Task: estimate the r2SCAN+rVV10 result for Na2CdUSe4 [P2/m].
Answer: electron effective mass along the b axis 2.5 m₀, electron m* at 5° relative to the a axis 3.9 m₀ and electron effective mass me* at 5° from the (001) normal 18 m₀

Task: estimate the r2SCAN+U result for Ba2MnF6 [I4/mmm].
Answer: spacing between the uppermost valence band and the next one of like spin 0.41 eV

Task: estimate the r2SCAN+rVV10 result for SrPtSb [P-6m2].
Answer: lightness (L*) 73, a* coordinate in CIELAB color space 14, color parameter b* 10 and chroma C* 17

Task: estimate the r2SCAN result for open-framework Si (Si24).
Answer: electron effective mass along the a axis 0.13 m₀, electron effective mass along the b axis 0.76 m₀ and electron m* (∥ c) 2.5 m₀
Experiment gives Si (phase not stated) an electron mass of 0.19 m_e (lowest value of the anisotropic mass).

Q: What does r2SCAN give for CaAg [Cmcm]?
A: The wavelength of the dip in reflectivity is 740 nm and the R at the reflectance dip is 67 %.

Task: estimate the r2SCAN+rVV10 result for the 121Sb Mössbauer resonance in Ba2ScAg3Sb4 [P-4m2].
Answer: average isomer shift relative to InSb 0.03 mm/s

Task: estimate the r2SCAN result for SrAu2Sn2 [P4/nmm].
Answer: lightness (L*) 77, a* coordinate in CIELAB color space 4, color parameter b* 4 and chroma C* 5

Task: estimate the r2SCAN result for YRh2Ga3 [Cmcm].
Answer: gallium 4p occupation number per atom 2.1 and EF-referenced center of mass of the occupied Ga 4p partial DOS -3.58 eV